Simulation summary

PBEsol+DMFT predicts that a (010)-oriented surface of orthorhombic CoMnGe (space group Pnma) (3.7 Å thin film) has a largest screened d-shell local moment in the paramagnetic phase of 3.558 μB and a maximum short-time (τ = 0) d-shell moment of 3.709 μB.
DFT (r2SCAN) predicts that the (11-20) surface of CuZnAs (space group P63mc) (6.2 Å film) has a WF of 5.1 eV.
rev-vdW-DF2 predicts that vanadium-site Zn (Zn(V)) in A15 PdV3 (16.7% Zn substitution) has a mean density of states in a window of roughly ±0.4 eV centred on EF of 1.101 states/eV per atom.
hybrid DFT (HSE06) gives YScSe2 (space group R3m) (remark: doubtful: it includes the strain energy of another functional's geometry) a formation energy of -1.9 eV/atom.
DFT (r2SCAN) gives cubic ZnCuRhHf (space group F-43m) a calculated bandgap of 0.0 eV.
hybrid DFT (HSE06) predicts that the (010) surface of PtNi2Cu3 (space group Cm) (5.2 Å film) has a mean density of states in a window of roughly ±0.2 eV centred on EF of 0.257 states/eV per atom, a spin polarisation near the Fermi level of 2.53 % and a maximum site-projected spin moment of 1.020 μB.
SG4 gives trigonal Zn2AgAu2Ca (space group P-3m1) a mean density of states in a window of roughly ±0.2 eV centred on EF of 0.359 states/eV per atom.
SevenNet-l3i5+D3(BJ) (machine-learned potential) predicts that a (010)-oriented surface of orthorhombic ordered BaSe0.5Te0.5 (space group Pmmn) (10.2 Å thin film) has an E_surf of 0.4 J m-2.
DFT (r2SCAN) gives Zn-site Al (Al(Zn)) (site 1 of 3) in triclinic ordered Hg0.5Zn0.5Te (space group P1) (1 of 6 replaced) a calculated max. energy gap near EF of 0.401 eV and a calculated gap between the highest occupied and lowest unoccupied levels of 0.000 eV.
DFT-PBEsol predicts that the (100) surface of Sb4SeTe5 (space group Imm2) (4.3 Å film) has an E_surf of 0.2 J m-2.
r2SCAN+D4 predicts that tetragonal ordered GaAs0.8Sb0.2 (space group I-4) has a calculated max. energy gap near EF of 0.789 eV and a calculated gap between the highest occupied and lowest unoccupied levels of 0.789 eV.
DFT (r2SCAN) predicts that Cd-site Au (Au(Cd)) in triclinic CdGe2O5 (space group P-1) (1 of 4 replaced) has a unit-cell parameter a of 5.362 Å, a unit-cell edge length b of 5.515 Å, a c lattice constant of 6.989 Å, an average bond length at the dopant site (8 nearest neighbors) of 2.526 Å and a lattice volume change on a per-atom basis of 0.490 %.
DFT-PBEsol predicts that a neutral vacancy on the Zn sublattice (V(Zn)) (5-fold site) in tetragonal GaZn3Sr (space group I4mm) (25-atom supercell, elemental reference states) has a formation energy E_f of 1.0 eV.
DFT-PBEsol gives a (001)-oriented film of Al3Mn4 (around 10 Å thick, {100} surface in the parent cubic setting, substitutional Ga on the outermost Al sites) a mean density of states in a window of roughly ±0.2 eV centred on EF of 1.019 states/eV per atom, a spin polarisation near the Fermi level of 22.83 % and a maximum site-projected spin moment of 0.998 μB.
DFT-PBEsol gives a (11-20)-oriented surface of trigonal VInCsCl6 (space group P312) (9.8 Å thin film) (remark: not the ground state; doubtful: the cells may differ in a second way, such as a distortion that only some of them made, so their differences needn't come from the stated change) an E_surf of 0.2 J m-2.
DFT (r2SCAN) gives a (11-20)-oriented surface of hexagonal Hf2CBi (space group P63/mmc) (3.4 Å thin film) a WF of 4.4 eV.
SCAN predicts that Sn-site Mn (Mn(Sn)) in chalcopyrite SnZnSb2 (25% Mn substitution) (remark: doubtful: the moment doesn't fit the electron count, so bands are partly filled on this k-mesh) has a net magnetic moment of the simulation cell (spin only) of 3.625 μB and a maximum site-projected spin moment of 4.078 μB.
DFT-PBEsol predicts that the (100) surface of Nb3Ge2 (space group P4/mbm) (13.6 Å film) has a WF of 4.3 eV.
hybrid DFT (HSE06) predicts that a (001)-oriented surface of orthorhombic TlCO2H (space group Pnna) (5.8 Å thin film) has a height difference between the highest and lowest nuclei in the film of 4.770 Å and a smallest interatomic separation of 1.107 Å.
DFT-PBEsol predicts that monoclinic NiPtFeCo (space group P2/m) has a mean density of states in a window of roughly ±0.4 eV centred on EF of 0.953 states/eV per atom, a spin polarisation near the Fermi level of -55.29 % and a maximum site-projected spin moment of 2.796 μB.
DFT (r2SCAN) predicts that a (111)-oriented surface of cubic CrSc2H6 (space group Fm-3m) (7.5 Å thin film) has an EA of 2.1 eV.
DFT (r2SCAN) predicts that Au-site Pt (Pt(Au)) in tetragonal Zn2AuLaGe (space group I4mm) (1 of 5 replaced) has a substitutional energy of -0.7 eV.
PET-OMat-S (machine-learned potential) gives neutral interstitial P (P(i)) in monoclinic GaRbP (space group C2/m) (36-atom supercell, elemental reference states) a formation energy E_f of 1.1 eV.
DFT (r2SCAN) predicts that triclinic Ga7P3AsSb3 (space group P1) has a calculated gap between the highest occupied and lowest unoccupied levels of 0.000 eV.
r2SCAN+rVV10 gives Mn substituting for Cd (next to 3 S and 1 Te) in Cd3S2Te (space group Cm) (1 in 15) a calculated max. energy gap near EF of 0.943 eV and a calculated gap between the highest occupied and lowest unoccupied levels of 0.943 eV.
DFT (r2SCAN) predicts that a neutral Zn vacancy in Cd2HgZnTe4 (space group Pmm2) (32-atom cell, from the pure elements) (remark: doubtful) has a formation energy E_f of 2.3 eV.
r2SCAN+D3(BJ)-ATM predicts that rhombohedral B6C (space group R-3m) has a mean density of states in a window of roughly ±0.4 eV centred on EF of 0.148 states/eV per atom.
r2SCAN-L gives P-site Sb (Sb(P)) (5-fold site) in tetragonal CuIr4La2P3 (space group P-4m2) (1 of 9 replaced) a mean density of states in a window of roughly ±0.4 eV centred on EF of 0.446 states/eV per atom.
DFT-PBEsol predicts that a (110)-oriented surface of tetragonal Ga4Co5Fe (space group P4/mmm) (8.0 Å thin film) has a mean density of states in a window of roughly ±0.2 eV centred on EF of 0.718 states/eV per atom, a spin polarisation near the Fermi level of -14.56 % and a maximum site-projected spin moment of 2.859 μB.
DFT (r2SCAN) predicts that Mg-site Ti (Ti(Mg)) (site 2 of 2) in β-MoMgO4 (1 of 4 replaced) has a unit-cell parameter a of 10.24 Å, a unit-cell edge length b of 9.246 Å, a c lattice constant of 7.073 Å, an average bond length at the dopant site (6 nearest neighbors) of 2.025 Å and a lattice volume change on a per-atom basis of -0.343 %.
hybrid DFT (HSE06) gives SrBi2O6 (space group P63/mcm) a calculated Eg (direct) of 2.828 eV.
DFT (r2SCAN) gives a (010)-oriented surface of orthorhombic Pd2Se3 (space group Pbcn) (6.5 Å thin film) a WF of 5.6 eV.